First-principles data

According to DFT-HSE06, Cr_{Hf} in ordered Hf₀.₅Zr₀.₅O₂ (Pc) (polar orthorhombic phase, Hf and Zr in alternate (001) planes, charge -1, spin 3/2, about C1 symmetry, nucleus: O with 2 Zr at 2.08 to 2.21 Å, 1 Cr at 2.21 Å and 1 Hf at 2.24 Å, 2.21 Å from the atom with the most spin) has a ¹⁷O A_iso of -2.78 MHz, a ¹⁷O anisotropic HFCC A_aniso (A∥ = A_iso + 2A_aniso) of -0.79 MHz, a quadrupolar coupling constant χ of oxygen-17 of -1.77 MHz, an EFG asymmetry (V_xx − V_yy)/V_zz of 0.17, a site spin magnetisation (Voronoi-cell integration) of 0.015 electrons and a net s-electron spin within the atom's projector augmented-wave sphere of 0.001 electrons.
According to HISS, an O vacancy close to the interface of a HfO₂/SiO₂ gate stack on Si₀.₇₅Ge₀.₂₅(001) biaxially strained to match Si (0.3 Å into the Si0.75Ge0.25 from interface 1, the upper (001) face of Si0.75Ge0.25 against SiO2, total charge 0, reaction: Si-Si + NH3 → Si-NH2 + H-Si) (remark: one path at one site in one model; the molecule starts bonded to another atom; not checked against measurements) has an activation energy of the forward reaction of 4.03 eV and a total-energy change from initial to final state of 2.48 eV.
According to PBEsol ΔSCF on r2SCAN+rVV10 geometries, a C atom (in C10H29N5Ta; bonded to 3 H and N; C-N 1.46 Å; one of 7 alike) of reacted Ta(NMe2)5 (split into C8H23N4Ta (on N and Si), H (on N) and C2H6N (on Si)) on β-Si₃N₄ (0001) surface without adsorbates (coverage 0.67 per nm²) (remark: its lab check passed, but had no case like this; the surface is metastable, as it has a lower form; other products may be lower) has a binding energy E_b of the carbon 1s level with respect to the vacuum level of the surface without adsorbates (calibrated to one measured line) of 291.50 eV.
At the DFT-r2SCAN level, Zr on Au's site in AuAl2 (Fm-3m) (rich limits set by the pure elements or spontaneous vacancies, ignoring other compounds) (remark: not checked against measurements) shows a solution energy of Zr under Au-rich conditions, relative to bulk Zr of 3.57 eV and a solution energy of Zr under Al-rich conditions, relative to bulk Zr of 2.12 eV.
At the LC-ωPBE-D3(BJ)/SMD//B3LYP-D4 level, Sc–O bond cleavage in ScF₂(H₂O)-OSc(OH)₂(H₂O) (a cluster model of Sc₂O₃) by OH⁻ in aqueous solution (3 further explicit waters, etchant at 1 mol/L, hydrolysis) (remark: this method missed its lab check; the metal has fewer neighbors than in many solids, so may react far more easily than its film; the metal may hold too few waters; ωB97M-V's barriers on metals are below measured ones; forms with a further bridge, which can be much lower, were left out) shows an effective activation Gibbs energy at 25 °C (maximum rise above the lowest preceding minimum, reactants included) of 37.7 kJ mol⁻¹ and a log10 of the pseudo-first-order Eyring rate constant per bond in s⁻¹ at 25 °C and 1 mol/L etchant of 6.2.
At the harmonic transition-state theory on rev-vdW-DF2 level, the reaction Ir(C2H4)2(acac)* → Ir(C2H4)(acac)* + C2H4* on Ir(211) precovered with 4.4 Al per nm² (1.82 nm² cell, acac: acetylacetonate) (remark: this method missed its lab check on clean surfaces' barriers; DFT didn't follow the whole path; may be too fast, as any rise to the separated fragments isn't counted) shows a log₁₀ of the surface reaction probability per collision from the gas phase at 300 °C of 0.0.
According to DD-PBE0 on HSE06 geometries, the Be_{Ga}-O_{As} complex in zinc-blende GaAs (F4̄3m) (charge -1, spin 1/2, about Cs symmetry, nucleus: As with 4 Ga at 2.46 Å, 6.21 Å from the atom with the most spin, mean of 2 alike) (remark: this charge is never the stable one; the isotropic part lacks core polarization) has an isotropic part of the ⁷⁵As hyperfine interaction of 61.5 MHz and an axial component T of the As-75 hyperfine tensor (A∥ = a_iso + 2T) of 5.26 MHz.
At the optB88-vdW//rev-vdW-DF2 level, AlH(CH3) adsorbed on Al-terminated RuAl(100) precovered with 2.5 (EtCp) per nm² (1.61 nm² cell) (remark: the same calculation in rev-vdW-DF2 missed its lab check on clean surfaces; the layer rearranges into a higher form than its reference, and a lower one may exist; the search may have missed a lower arrangement of the layer; the clean surface's cell may differ in width) shows a change in E_ads with respect to the pristine surface (positive = less strongly bound) of 0.17 eV.
According to r2SCAN + one-dimensional multiphonon theory with HSE06 coupling, the P_{N}-Fᵢ complex in wurtzite GaN (P6₃mc) (net spin 1 μB at charge 0 and 0 μB at charge -1) (remark: one charge is never the lowest (negative U); from an extrapolated curve; near or past the s-wave limit, so it only shows fast capture; such values missed their lab check badly, and real capture can be far faster) has a hole capture cross-section σ_p at 300 K via direct multiphonon emission, defect charge q = -1 before capture of 3.3e-13 cm².
At the DFT-r2SCAN level, an O atom (bonded to 1 Ga and 3 Zn; 3.52 Å from the defect) at an O vacancy (charge 0; the missing O was bonded to 4 Zn; nearest metals Zn at 1.5 Å, Zn at 1.8 Å, Zn at 1.9 Å, Zn at 2.5 Å and Zn at 3.3 Å) in amorphous GaZnO_x (Ga/Zn = 1/5) (remark: not checked against measurements; a learned potential made the glass; with the core hole its sign may differ) shows an initial-state O 1s core-level shift (CLS) from the mean O binding energy in the defect-free film of 0.28 eV and an initial-state contribution to the O 1s binding energy shift, referenced to the same atom with no defect present of 0.00 eV.
According to DFT-r2SCAN, Mn_{Al} in rhombohedral perovskite LaAlO₃ (net spin 3 μB at charge +1 and 4 μB at charge 0) (remark: a lower electronic state was found; from an extrapolated curve; such barriers missed their lab check, and real ones can be far lower) has a classical electron capture barrier at charge +1 from the configuration coordinate diagram of 0.10 eV.
At the DFT-r2SCAN level, an In atom (bonded to 6 O; 3.08 Å from the defect) at an O vacancy with one H 2.8 Å away (charge -1; as H on metal; the missing O was bonded to 4 In; the metals nearest to the vacant site are In at 1.8 Å, In at 2.1 Å, In at 2.1 Å, In at 2.6 Å and In at 3.7 Å) in amorphous In₂O₃ (remark: such values missed their lab check, which had only other elements; a learned potential made the glass; it may ionize in a larger cell; metals trap two of the electrons, and in HSE06 such forms are almost never as stable as charge +1; the sign means little, as η is near 1) shows a ¹¹⁵In nuclear quadrupole coupling constant (C_Q) of 170 MHz and an electric-field-gradient (EFG) asymmetry η of 0.97.
At the CCSD(T) with measured sublimation enthalpies level, the reaction 1/2 [Al(CH3)2Cl]2(g) + 1/4 [CuCl]4(g) → Cu(s) + Al(CH3)Cl2(g) + CH3(g) shows an enthalpy of reaction at 298 K of 1.52 eV.
At the PBEsol at r2SCAN's lattice level, the Si_{Ga}-Ti_{Ga} complex in beta-Ga₂O₃ (charge +1, at a 4-fold site of Ga and a 6-fold site of Ga, Cs symmetry, local vibrational mode: the 2nd highest of 4, mainly a stretch of O-Si) (remark: its lab check passed, but had no case like this) shows a harm. freq. of 865 cm⁻¹.
At the ωB97M-V/C-PCM//B3LYP-D4 level, the aqueous cleavage of the Ge-Ge bond of GeH2-Ge on an edge of a ten-atom cage cut from germanium and capped with H, as on a (100) face (a cluster model of germanium) by water (3 further explicit waters, in pure water, direct path with no adduct) (remark: this method missed its lab check; in ωB97M-V/SMD it lies below a neighboring minimum, so is no barrier from that side) shows a Gibbs free energy change from the isolated reactants to the second transition state (hydrogen transfer) at 25 °C of 156.2 kJ mol⁻¹.
According to r2SCAN with HSE06 band edges, Si on O's site in cubic La2O3 (Ia-3) (remark: r2SCAN misplaces the host's 4f levels; an unsure finite-size correction; the host's gap may be too narrow; the carriers probably lie mostly on the host's atoms) has an E(+6/+5) - E_VBM of 2.39 eV, an E_CBM - E(+6/+5) of 2.54 eV, an E(+4/+3) - E_VBM of 3.16 eV and an E_CBM - E(+4/+3) of 1.76 eV.